{"formula": "a-In-Zn-O (cation ratio In:Zn = 2:1)", "case": "Zn atom (bonded to 4 O; 3.35 Å from the defect) at an O vacancy holding one H (charge +1; as H on metal; the missing O was bonded to 3 In and 1 Zn; nearest metals Zn at 2.2 Å, In at 2.2 Å, In at 2.3 Å, In at 2.3 Å and Zn at 3.4 Å)", "xc": "r²SCAN", "remark": "not checked against measurements; a learned potential made the glass; without the cell's charged background, about 0.2 eV higher per unit of positive charge; with the core hole its sign may differ", "initial-state Zn 1s binding energy relative to the average for zinc in the defect-free film [eV]": -0.44, "Zn 1s binding energy shift in the initial-state approximation, relative to the same atom without the defect [eV]": -0.29}
{"formula": "Pt2Si", "sg": "I4/mmm", "case": "Pt interstitial", "xc": "LAK + defect scattering theory", "remark": "not checked against measurements; may depend on the cell's size; spin-orbit coupling would change it", "direction-averaged residual resistivity per atomic percent in the dilute limit [μΩ cm per at.%]": 14.2}
{"formula": "gaseous WF2⁻", "case": "quartet, anion of: tungsten difluoride", "xc": "ωB97X-D3(BJ)", "remark": "a ground state's spin is unsure", "r(W-F) (center to ligand) [angstrom]": 1.946, "θ(F–W–F) [deg]": 180}
{"formula": "gas-phase reaction [RhCl(cod)]2 → 2 RhCl(cod)", "case": "cod: 1,5-cyclooctadiene", "xc": "a collision-limit estimate on r2SCAN-D4//PBE0-D3(BJ)", "remark": "not checked against measurements", "log10 of an upper bound on the high-pressure rate constant in s⁻¹ at 200 °C": -4.6, "log10 of an upper bound on the high-pressure rate constant in s⁻¹ at 300 °C": -0.2, "log10 of an upper bound on the high-pressure rate constant in s⁻¹ at 400 °C": 2.9}
{"formula": "amorphous HfO2 film surface with an areal OH density of 6.7/nm²", "case": "reaction Hf(NMe2)4 → HfC8H24N4(H)* (in which the surface's O-H bond parts, with what it took from the surface in brackets; Hf(NMe2)4 = tetrakis(dimethylamido)hafnium) at a full inhibitor layer of (diethylamino)trimethylsilane (bound by SiMe3(NEt2) + H* → SiC3H9* + C4H11N; 2.5 per nm²), supercell area 1.19 nm², p_gas = 10 Pa", "xc": "transition-state theory on ωB97M-V//r2SCAN+rVV10", "remark": "not checked against measurements; a product has no bond to the surface, and might desorb; one patch of a glass that a learned potential made; the product can fall back, so it assumes a further step that takes 1 s; with estimated vibrations", "log10 of the net turnover frequency in s⁻¹ at 150 °C, neglecting competing reactions": -12.5, "log10 of the net turnover frequency in s⁻¹ at 250 °C, neglecting competing reactions": -14.1, "log10 of the net turnover frequency in s⁻¹ at 350 °C, neglecting competing reactions": -15.2}
{"formula": "dissociation of NbI2 into NbI and I in the gas phase", "xc": "CCSD(T)//ωB97X-D3(BJ)", "remark": "not checked against measurements; includes a large, rough spin-orbit shift", "ΔE_diss(0 K) [eV]": 3.60}
{"formula": "the reaction Ir(EtCp)(chd)* + H* → Ir(chd)* + EtCpH* on Ir(111)", "case": "EtCpH: 1-ethylcyclopentadiene, chd: 1,3-cyclohexadiene", "xc": "harmonic transition-state theory on r2SCAN+rVV10//rev-vdW-DF2", "remark": "the same calculation in rev-vdW-DF2 missed its lab check on barriers; the path may rise further; only an estimate, as no saddle converged", "log10(kf/s⁻¹) at 200 °C, per site at unit coverages": -2.4, "log10(kf/s⁻¹) at 300 °C, per site at unit coverages": 0.3, "log10(kf/s⁻¹) at 400 °C, per site at unit coverages": 2.3, "log10 of the site-normalized backward rate constant in s⁻¹ at unit coverages, 300 °C": -21.6}
{"formula": "reaction of [Cu(H2O)6]²⁺ with C3H3NS in water to give [Cu(C3H3NS)(H2O)5]²⁺ and H2O", "case": "ligand, in any protonation state: thiazole", "xc": "ωB97M-V/SMD//B3LYP-D4 with 12 explicit outer waters", "remark": "this method missed its lab check; the method's mean absolute error on like measurements is 1.8 log units", "log10 K_assoc at T = 25 °C": 4.0, "standard Gibbs free energy of reaction at 25 °C [kJ mol⁻¹]": -22.6}
{"formula": "α-cristobalite SiO2(101) surface with a single-silanol density of 4.9 nm⁻²", "case": "reaction O-H* + SiH3(NiPr2) → O-SiH3* + HNiPr2 (first ligand exchange), lateral cell area of 1.63 nm²", "xc": "transition-state theory on ωB97M-V//r2SCAN+rVV10 with a CCSD(T) cluster correction", "remark": "r2SCAN+rVV10 missed its lab check on barriers", "log10 k (s⁻¹) for barrier crossing from the adsorbed state, 100 °C": 6.6, "log10 k (s⁻¹) for barrier crossing from the adsorbed state, 200 °C": 7.8, "log10 k (s⁻¹) for barrier crossing from the adsorbed state, 300 °C": 8.5, "log10 k (s⁻¹) for barrier crossing from the adsorbed state, 400 °C": 9.1}
{"formula": "diamond (C)", "case": "substitutional O atom complexed with a substitutional O atom, energetically preferred configuration in each charge state", "xc": "HSE", "minimum principal component of the elastic dipole tensor, charge state +1, Fermi level at the valence band maximum (positive for expansion) [eV]": -5.6, "elastic dipole P_mid (intermediate eigenvalue, positive for outward expansion of the crystal), charge +1, EF = VBM [eV]": 16.9, "largest principal value of the elastic dipole tensor in charge state +1 with the Fermi level at the VBM (positive for lattice expansion) [eV]": 25.4}
{"formula": "AlMe2Cl adsorbed on fluorinated hexagonal La2O3(0001), with 15.0 F per nm²", "case": "molecular adsorbate, areal density 0.83 nm⁻²", "xc": "RPBE-D3//r2SCAN+rVV10", "remark": "not checked against measurements; one of several forms of this termination; counts from the monomer, though the vapour can be largely dimers; the surface is metastable, as it has a lower form", "Ead (negative values indicate attraction to the surface) [eV]": -1.30}
{"formula": "a-InGaZnO4 at a low density of 4.75 g/cm³", "case": "In atom (bonded to 5 O; 3.02 Å from the defect) at an O vacancy holding one H (charge +1; as H on metal; the missing O was bonded to 3 In; nearest metals In at 2.2 Å, In at 2.2 Å, In at 3.0 Å, Zn at 3.2 Å and In at 3.7 Å)", "xc": "LAK on r2SCAN geometries", "remark": "such values missed their lab check, which had only other elements; a learned potential made the glass", "C_Q (e²qQ/h) of ¹¹⁵In [MHz]": 374}